DFT results

Task: estimate the optB88-vdW//rev-vdW-DF2 result for the decomposition of surface-bound HCN to surface-bound CH and N on Ru(0001) with 7.9 coadsorbed F atoms per nm² (slab area 1.02 × 10⁻¹⁴ cm² per cell) (remark: the same calculation in rev-vdW-DF2 missed its lab check on clean surfaces' barriers; the layer rearranges into a higher form than its reference, and a lower one may exist; the barrier may be too low, as DFT didn't follow the whole path).
Answer: activation barrier from the adsorbed reactant 0.89 eV, reverse activation barrier from the separately adsorbed products 2.13 eV and energy of the transition state less that on the clean surface, both relative to the gas 0.98 eV

Task: estimate the optB88-vdW//rev-vdW-DF2 result for the reaction CHC(O)CC(C)O* → CC(O)CC(C)O* + H* on Mo(321) (remark: the same calculation in rev-vdW-DF2 missed its lab check).
Answer: activation barrier from the adsorbed reactant 1.01 eV